According to DFT (r2SCAN), Zn3Te2Se (space group Imm2) has a bulk modulus of 54 GPa.
At the r2SCAN+U level, potassium gadolinium tungstate (space group C2/c) shows a bulk modulus of 101 GPa.
At the DFT (r2SCAN) level, DyNi3Be2 (space group P6/mmm) shows a bulk modulus of 147 GPa.
At the r2SCAN+rVV10 level, KNd3Te4 (space group R-3m) shows a bulk modulus of 42 GPa.
According to r2SCAN+rVV10, LiSn4S8 (space group R-3m) has a bulk modulus of 35 GPa.
According to DFT (r2SCAN), TiV2C3 (space group P-3m1) has a bulk modulus of 301 GPa.
At the DFT (r2SCAN) level, Lu2UO6 (space group Immm) shows a bulk modulus of 207 GPa.
At the r2SCAN+U level, MgNiMn3O8 (space group R-3m) shows a bulk modulus of 118 GPa.